DFT results

Crystal, Symmetry, System, Functional, Workfunction [eV], expt.
AlB2-type titanium diboride, -, "(101̄1) slab, thickness t = 12.1 Å", BLYP, 4.19, "TiB2 (P6/mmm): work function = 3.95 eV (Richardson constant 35 A/cm2/K2, thermionic emission)"
In₂VZr₃C₂, #156, "(112̄0) slab, thickness t = 4.9 Å", HSE06, 3.52, -
AuPt₃, #47, "(110) slab, thickness t = 4.6 Å", HSE06, 5.64, -
Nb₂Se, #129, "nanosheet, layer count 3", HSE06+D3(BJ), 3.94, -
Sn₆AuPd₃, #166, "(112̄0) slab, thickness t = 6.6 Å", r²SCAN, 4.42, -
Sn₂Pt₄YCa, #187, "(112̄0) slab, thickness t = 4.5 Å", HISS, 3.82, -
RhCo, I41/amd, "(100) surface, 7.2 Å film", PBEsol, 4.96, -
Hf3TiPd2, P4mm, "(110) surface, 4.6 Å film", r²SCAN, 4.06, -
SnAuPt₄, #11, "(001) slab, thickness t = 6.9 Å", HSE06, 5.20, -
Sc₂SbBi, #57, "(010) slab, thickness t = 10.8 Å", PBEsol, 4.62, -
Zn₆Y₂Ge₃, #189, "(101̄0) slab, thickness t = 12.9 Å", PBEsol, 3.86, -
Al₂LaGe₂, #164, "(112̄0) slab, thickness t = 6.4 Å", PBEsol, 3.69, -
Cr₂WTa, #225, "(110) slab, thickness t = 4.3 Å", HSE03+SOC, 4.62, -
CuAuBa₂, #225, "(110) slab, thickness t = 8.2 Å", HSE06, 2.34, -
RhMoTaTi, #216, "(110) slab, thickness t = 8.8 Å", r²SCAN, 4.58, -
RhW, #51, "(100) slab, thickness t = 6.6 Å", rev-vdW-DF2, 5.25, -
Ba₄SbBiO, #107, "(100) slab, thickness t = 7.8 Å", r²SCAN, 2.67, -
AuNb₈, #139, "(101) slab, thickness t = 6.4 Å", PBEsol, 3.79, -
CoNi2InSb, P-6m2, "(11-20) surface, 8.2 Å film", r²SCAN, 4.51, -
NiCaCN, #129, "(100) slab, thickness t = 10.3 Å", HSE06, 2.85, -
RhTa₂Zr₂, #139, "(110) slab, thickness t = 4.7 Å", BEEF-vdW, 4.26, -
Au₃Zr₂Mg, #123, "(110) slab, thickness t = 8.7 Å", HSE06, 3.87, -
Y₃Ge₂, #127, "(101) slab, thickness t = 5.5 Å", AM05, 2.61, -
MoV₂CrN₄, #156, "(112̄0) slab, thickness t = 6.8 Å", LDA, 4.42, -